DFT results

transition-state theory on RPBE with PBEsol's prefactor predicts that an isolated Al adatom at an W-alloyed A-type step edge on Al(111) (W in alternate edge sites) (remark: the same calculation in r2SCAN+rVV10 missed its lab check on barriers; the adatom is metastable, as it's lower once it enters or rearranges the surface; the added element's arrangement is assumed) has an on-terrace surface-diffusion hopping rate per path at 25 °C of 1.2e+09 s⁻¹, an on-terrace surface-diffusion hopping rate per path at 100 °C of 6.3e+09 s⁻¹, an on-terrace surface-diffusion hopping rate per path at 250 °C of 4.2e+10 s⁻¹ and an on-terrace surface-diffusion hopping rate per path at 400 °C of 1.2e+11 s⁻¹. transition-state theory on PBEsol predicts that a lone Ir adatom at a square-microfaceted A step on Pd(111) (remark: the same calculation in r2SCAN+rVV10 missed its lab check on barriers; the adatom is metastable, as it's lower once it enters or rearranges the surface; functionals disagree on its spin; only a scale, as the barrier is under 3 kT) has an on-terrace surface-diffusion hopping rate per path at 25 °C of 1.5e+11 s⁻¹, an on-terrace surface-diffusion hopping rate per path at 100 °C of 2.6e+11 s⁻¹, an on-terrace surface-diffusion hopping rate per path at 250 °C of 4.8e+11 s⁻¹ and an on-terrace surface-diffusion hopping rate per path at 400 °C of 6.7e+11 s⁻¹.